* GeO2 (I-4, #82), N_O defect (site 2 of 2), site fraction 1/24: r2SCAN meta-GGA total magnetization of the cell 1 Bohr magnetons, largest single-site spin moment (m_max) 0.697 Bohr magnetons
* γ′-TaCo3, Nb_Co defect, site fraction 1/24: r2SCAN meta-GGA (remark: doubtful: it includes the strain energy of another functional's geometry) substitutional energy 1.27 eV
* triclinic CuWO4 (P-1, #2), (1 0 0) face, thickness t = 13.9 Å: r2SCAN meta-GGA (remark: not the ground state) EA 5.35 eV
* Nb5WCN5 (Cm, #8), V_N^0 defect (site 4 of 5), 36-atom supercell, elemental reference states: HSE06 hybrid DFT (remark: doubtful: it includes the strain energy of another functional's geometry) defect formation enthalpy ΔH_f 2.83 eV
* Ti4C3Bi (R-3m, #166): r2SCAN meta-GGA lattice constant a 3.175 Å, lattice parameter c 35.99 Å, crystal density 6.923 g/cm3, average nearest-neighbor distance 2.237 Å, closest atom–atom distance 2.069 Å
* NiSn6Bi (C2/m, #12), (1 1 0) face, thickness t = 3.4 Å: HSE06 hybrid DFT mean density of states in a window of roughly ±0.2 eV centred on E_F 0.462 states/eV per atom
* In3Ga3S2Te4 (Cm, #8), Pb_Ga defect (site 2 of 3), site fraction 1/9: r²SCAN+D3(BJ) substitutional energy 0.81 eV
* ScZr2Zn6 (P6/mmm, #191): PET-MAD-S 1.6 (machine-learned potential) polycrystalline shear modulus in the Voigt-Reuss-Hill approximation 46.93 GPa, Young's modulus (Voigt–Reuss–Hill average) 119.5 GPa, elastic tensor component C11 161.2 GPa, elastic tensor component C12 55.12 GPa, elastic tensor component C13 63.29 GPa, elastic tensor component C33 113.7 GPa
* Fe4Co3PtNi2 (Amm2, #38), V_Fe^0 defect (site 1 of 4), supercell of 50 atoms: DFT (PBEsol) mean radial displacement of the defect's first coordination shell (positive outward) -0.036 Å, maximum host-atom displacement 0.119 Å
* In4Ga2PAs5 (Pmm2, #25), Ge_As defect (site 3 of 5), site fraction 1/10: SG4 calculated HOMO-LUMO gap 0.000 eV
* LaAu4AgGa2 (R-3m, #166), Ga_Ag^0 defect, supercell of 32 atoms: HSE06 hybrid DFT mean density of states in a window of roughly ±0.4 eV centred on E_F 0.311 states/eV per atom
* SrZn2AlSi (I4mm, #107), (1 0 0) face, thickness t = 6.4 Å: r2SCAN meta-GGA (remark: doubtful) mean density of states in a window of roughly ±0.2 eV centred on E_F 0.425 states/eV per atom
* PtPd6Ag (P4/mmm, #123): DFT (PBEsol) mean density of states in a window of roughly ±0.4 eV centred on E_F 1.481 states/eV per atom
* PdAl2 (Fm-3m, #225), Ru_Pd defect, site fraction 1/16: r²SCAN+SOC mean density of states in a window of roughly ±0.4 eV centred on E_F 0.360 states/eV per atom
* NbAu2 (P6/mmm, #191), Mn_Au defect, site fraction 1/18: r2SCAN meta-GGA (remark: doubtful) total magnetization of the cell 3.006 Bohr magnetons
* YPtPdIn (F-43m, #216), (1 1 0) face, thickness t = 11.8 Å: HSEsol (remark: doubtful: it includes the strain energy of another functional's geometry) surface energy 1.20 J m⁻²
* ordered Ta0.5Nb0.5Ru2Rh (Pmm2, #25), V_Ru^0 defect (site 4 of 4), 32-atom supercell, elemental reference states: r²SCAN+SOC (remark: doubtful: it includes the strain energy of another functional's geometry) defect formation enthalpy ΔH_f 2.21 eV
* Sn3Ge2Si (I-4m2, #119): SCAN+rVV10 (remark: doubtful: it includes the strain energy of another functional's geometry) formation enthalpy 0.10 eV per atom
* ordered BaMg2Te2.5S0.5 (C2, #5): HSE06 hybrid DFT formation enthalpy -1.36 eV per atom
* PtAu4Ag4 (I4/mmm, #139), (1 1 0) face, thickness t = 12.1 Å: r2SCAN meta-GGA average nearest-neighbor distance 2.821 Å, geometric slab thickness excluding atomic radii 10.11 Å, closest atom–atom distance 2.802 Å
* Al5P2Sb3 (Imm2), neutral Sb vacancy (site 2 of 2), 30-atom cell: DFT (PBEsol) (remark: doubtful) total magnetization of the cell 0.333 Bohr magnetons, largest single-site spin moment (m_max) 0.034 Bohr magnetons
* hexagonal Ta2N (P-31m, #162), Cr_Ta defect, site fraction 1/18: HSE06 hybrid DFT substitutional energy 1.78 eV
* CaMg3 (P63/mmc, #194): HSE06 hybrid DFT calculated electronic band gap 0.00 eV
* CuTiO3 (P-1, #2): DFT (PBEsol) largest single-site spin moment (m_max) 0.524 Bohr magnetons